Computed values

OH-terminated m-HfO2(001) (7.6 bridging OH nm⁻²), surface O atom (bonded to H, O and Hf; accepting an H bond from O; 0.8 Å above the adsorbate-free surface's top heavy atom) beside reacted XeF2 (split into Xe (with no bond to the surface) and 2 × F (on Hf)), at a coverage of 0.95/nm² by r²SCAN on r²SCAN+rVV10 geometries (remark: other products may be lower) -> net Bader charge of the oxygen atom in the ground state -0.69 e
OH-terminated m-ZrO2(-111) (4.5 bridging OH nm⁻²), surface O atom (bonded to H and 3 Zr; donating an H bond to Cl; 0.7 Å below the adsorbate-free surface's top heavy atom) beside intact adsorbed TaCl5, at a coverage of 0.75/nm² by r²SCAN on r²SCAN+rVV10 geometries (remark: a bond of the surface opens) -> net Bader charge of the oxygen atom in the ground state -1.37 e, Bader charge of O with the core hole (hole charge included) -0.89 e
clean α-Al2O3(0001), O atom (bonded to C, and to Al of the surface; O-C 1.24 Å, O-surface Al 1.95 Å) of intact adsorbed dicobalt hexacarbonyl tert-butylacetylene, at a coverage of 0.73/nm² by r²SCAN on r²SCAN+rVV10 geometries (remark: a bond of the surface opens; less sure, as electrons probably drifted into a level that the hole pulls down) -> Bader charge of O with the core hole (hole charge included) -0.77 e, ΔN_Bader of the adsorbate (core-hole state minus ground state, overestimates charge transfer) 0.22
hydroxylated h-La2O3(0001) with 10.0 OH nm⁻², O atom (in C3H8AlO2; bonded to C and Al; accepting 2 H bonds from O) of the adsorbed product of the step O-AlMe(OiPr)* + H2O → O-Al(OH)(OiPr)* + CH4 (earlier: AlMe2(OiPr) monomer binds at O-H and loses Me as CH4), at a coverage of 0.83/nm² by r²SCAN on r²SCAN+rVV10 geometries (remark: one of several forms of this termination; the surface is metastable, as it has a lower form; the product may have lower forms; a little less sure, as it converged slowly) -> Bader charge of O with the core hole (hole charge included) -0.79 e, ΔN_Bader of the adsorbate (core-hole state minus ground state, overestimates charge transfer) 0.14
low-cristobalite SiO2 (101) facet terminated by single silanols at 4.9/nm², O atom (in C9H17N2O3Zr; bonded to C and O; accepting an H bond from O; one of 2 alike) of the adsorbed product of the step O-Zr(C5H5)(NMe2)2* + O3 → O-Zr(NMe2)2(C5H5O3)* (earlier: ZrCp(NMe2)3 binds at O-H and loses NMe2 as HNMe2), at a coverage of 0.61/nm² by r²SCAN on r²SCAN+rVV10 geometries (remark: the product may have lower forms) -> net Bader charge of the oxygen atom in the ground state -0.55 e, spread of the O 1s initial-state shifts across like atoms (highest minus lowest) 0.13 eV
MgO (Fm-3m), B on Mg's site next to B on Mg's site, charge 0 by r2SCAN (remark: leaves out electrons in basins with no nucleus) -> O Bader charge averaged over 2 atoms located 3.9 Å from the center of the defect -1.64 e
bare Co(0001), O atom (bonded to C, and to Co of the surface; one of 3 alike) of intact adsorbed W(CO)6, coverage 1.19 per nm² by r²SCAN on r²SCAN+rVV10 geometries (remark: at best metastable, as a reacted form is lower) -> net Bader charge of the oxygen atom in the ground state -1.16 e, Bader charge of O with the core hole (hole charge included) -0.77 e, ΔN_Bader of the adsorbate (core-hole state minus ground state, overestimates charge transfer) 0.90
Cl:Si0.5Ge0.5(100)-(2×1) with both atoms of every dimer singly Cl-terminated, O atom (in Cl2MoO2; bonded to Mo) of reacted MoO2Cl2 (turned into Cl3MoO2 (with Cl from the slab, on Si)), at a coverage of 0.82/nm² by r²SCAN on r²SCAN+rVV10 geometries (remark: one random arrangement of the alloy; other products may be lower; less sure, as electrons probably drifted into a level that the hole pulls down) -> Bader charge of O with the core hole (hole charge included) -0.48 e, ΔN_Bader of the adsorbate (core-hole state minus ground state, overestimates charge transfer) 0.54